DFT results

r2SCAN meta-GGA predicts that nickel in an interstitial site at the interface between SiO$_2$ and Si(001), rough-interface model (1.69×10¹⁴ per cm²) (remark: energies inside the insulator are largely the cost of charging the slab; an idealized interface; this method failed its lab check) has an E(interstitial in Si interior) − E(main interface site) of 0.15 eV, a relative energy of the interface interstitial (main interface site as zero) of 0.00 eV, a substitutional impurity energy on the oxygen site in the bulk region of SiO$_2$, referenced to the principal interface site of 2.35 eV and an E(interstitial in SiO$_2$ bulk) − E(main interface site) of 3.10 eV. r2SCAN meta-GGA predicts that In in place of Si at the interface of NiSi2(111) on Si(111), type A (1.95×10¹⁴ per cm²) (remark: an idealized interface; this method failed its lab check) has an energy of the substitutional solute deep inside the Si region, relative to the primary interface site of 0.77 eV, an energy for Si-site substitution in the sixth atomic plane of Si with respect to the main interfacial site of 0.76 eV, an E$_{rel}$ (substitutional, Si atomic layer 3, main interface site = 0) of 0.71 eV, an E(Si site, 1st atomic layer of Si) − E(main interface site) of 0.68 eV, a relative energy when substituting for Si in the first NiSi$_2$ atomic layer (main interface site = 0) of 0.00 eV and an energy difference (Si site in the 3rd atomic plane of NiSi$_2$ minus main interface site) of 0.53 eV.